{"compound": "dimerized Si(100)-(2×1), θ(H) = 1 ML, one H on every dimer atom", "system": "reaction Si-H* + SbCl3 → Si-SbCl2* + HCl (ligand exchange on a hydrogen-ended surface), 1.18 nm² cell", "method": "transition-state theory on r²SCAN+rVV10", "remark": "not checked against measurements; a lower path may exist", "log10 of the rate of crossing the barrier in s⁻¹ (from the gas at 1 Torr, per free site, 100 °C)": -17.6, "log10 of the rate of crossing the barrier in s⁻¹ (from the gas at 1 Torr, per free site, 200 °C)": -13.5, "log10 of the rate of crossing the barrier in s⁻¹ (from the gas at 1 Torr, per free site, 300 °C)": -10.8, "log10 of the rate of crossing the barrier in s⁻¹ (from the gas at 1 Torr, per free site, 400 °C)": -8.9, "log10 of the rate constant of crossing the barrier in s⁻¹ (from the adsorbed state, 100 °C)": -10.8, "log10 of the rate constant of crossing the barrier in s⁻¹ (from the adsorbed state, 200 °C)": -5.8}
{"compound": "bare Ge(111)-(2×2) surface with adatoms", "system": "reaction GeH3Cl(g) → GeH3* + Cl* (dissociative adsorption; GeH3 goes to the Ge rest atom and Cl to the Ge adatom) at an adatom and the nearest rest atom (bare Ge and bare Ge), 1.66 nm² cell", "method": "transition-state theory on r²SCAN+rVV10", "remark": "this method missed its lab check on barriers", "log10 of the rate of crossing the barrier in s⁻¹ (from the gas at 1 Torr, per free site, 300 °C)": 2.6, "log10 of the rate of crossing the barrier in s⁻¹ (from the gas at 1 Torr, per free site, 400 °C)": 2.5, "log10 of the rate of crossing the barrier in s⁻¹ (from the gas at 1 Torr, per free site, 500 °C)": 2.4, "log10 of the rate constant of crossing the barrier in s⁻¹ (from the adsorbed state, 300 °C)": 9.7, "log10 of the rate constant of crossing the barrier in s⁻¹ (from the adsorbed state, 400 °C)": 10.0, "log10 of the rate constant of crossing the barrier in s⁻¹ (from the adsorbed state, 500 °C)": 10.2}
{"compound": "hydroxylated m-ZrO₂(1̄11) (4.5 bridging OH nm⁻²)", "system": "reaction O-Zr(NEt2)3* + H2O → O-Zr(NEt2)2(OH)* + HNEt2 (co-reactant's ligand exchange; following O-H* + Zr(NEt2)4 → O-Zr(NEt2)3* + HNEt2; the grafted Zr is bonded to two O of the surface), 1.33 nm² cell", "method": "transition-state theory on rev-vdW-DF2//r²SCAN+rVV10", "remark": "r2SCAN+rVV10 missed its lab check on barriers; the barrier may be largely the molecule's release from another site", "log10 of the rate of crossing the barrier in s⁻¹ (from the gas at 1 Torr, per free site, 300 °C)": 1.3, "log10 of the rate of crossing the barrier in s⁻¹ (from the gas at 1 Torr, per free site, 400 °C)": 1.4, "log10 of the rate constant of crossing the barrier in s⁻¹ (from the adsorbed state, 100 °C)": -2.5, "log10 of the rate constant of crossing the barrier in s⁻¹ (from the adsorbed state, 200 °C)": 0.8, "log10 of the rate constant of crossing the barrier in s⁻¹ (from the adsorbed state, 300 °C)": 2.9, "log10 of the rate constant of crossing the barrier in s⁻¹ (from the adsorbed state, 400 °C)": 4.4}
{"compound": "low-cristobalite SiO₂(101) with 4.9 F per nm²", "system": "ligand transfer F* + PCl3 → Cl* + PFCl2, which hands Cl to a top Si atom (originally bonded to 3 O and 1 F), 1.63 nm² cell", "method": "transition-state theory on rev-vdW-DF2//r²SCAN+rVV10", "remark": "r2SCAN+rVV10 missed its lab check on barriers", "log10 of the rate of crossing the barrier in s⁻¹ (from the gas at 1 Torr, per free site, 150 °C)": -20.2, "log10 of the rate of crossing the barrier in s⁻¹ (from the gas at 1 Torr, per free site, 250 °C)": -16.1, "log10 of the rate of crossing the barrier in s⁻¹ (from the gas at 1 Torr, per free site, 350 °C)": -13.3, "log10 of the rate constant of crossing the barrier in s⁻¹ (from the adsorbed state, 150 °C)": -11.8, "log10 of the rate constant of crossing the barrier in s⁻¹ (from the adsorbed state, 250 °C)": -7.3, "log10 of the rate constant of crossing the barrier in s⁻¹ (from the adsorbed state, 350 °C)": -4.2}